DFT results

Crystal; Space group; Theory; Remark; Result
Cu2V3; I4/mmm, No. 139; r2SCAN + spin-orbit coupling; -; "magneto-crystalline anisotropy energy density K_MCA 0.014 MJ/m³; magnetocrystalline anisotropy energy 0.0029 meV per magnetic atom"
a-Ge25As7Te68; -; r2SCAN meta-GGA; a learned potential made the glass; low-frequency dielectric constant 22.468